When the band of the Si-O stretch of OH bonded to Si (2 modes per cell) at the reacting site after the step O-H* + Si(nPr)(OMe)3 → O-Si(nPr)(OMe)2* + MeOH on amorphous SiO2 with 4.1 OH per nm² (1.5 nm² cell) is calculated with GGA-PBEsol (remark: not checked against measurements; one small patch, and a learned potential made the glass; another conformer than in r2SCAN+rVV10; the product may have lower forms; less sure, as it couples to atoms that were held), the IR intensity per cell from the dynamic dipole normal to the surface is 91 km/mol.

When the band of the antisymmetric Si-C stretch of C bonded to four Si (the higher in wavenumber of 2 such; one mode per cell) at the reacting site after the step Si2H6(g) → Si2H5* + H* (at the two atoms of one dimer (bare Si and bare C)) on Si(001)-2×1 surface without adsorbates (in-plane cell area of 2.4 nm²) is calculated with GGA-PBEsol (remark: not checked against measurements; the product may have lower forms; less sure, as it couples to atoms that were held; rough, from few k-points), the in-plane IR intensity per cell (x + y) is 350 km/mol.

When the band of the symmetric C-H stretch of CH3 bonded to Si (3 modes per cell) at the reacting site after the step O-H* + SiMe3(NMe2) → O-SiMe3* + HNMe2 on β-Si3N4(0001) with 6.0 OH/nm² and 6.0 NH/nm² (in-plane cell area of 1.5 nm²) is calculated with GGA-PBEsol (remark: not checked against measurements; the product may have lower forms), the IR intensity per cell from the dynamic dipole normal to the surface is 2.2 km/mol.